Calculated properties

We ran rev-vdW-DF2 on NH₂ adsorbed on Cu(100) bearing a half-monolayer c(2×2) Cl adlayer in fourfold hollow sites (coverage 0.99 per nm², intact) (remark: a bond of the surface opens) and found that its shortest N-Cu bond length between adsorbate and surface is 1.94 angstrom.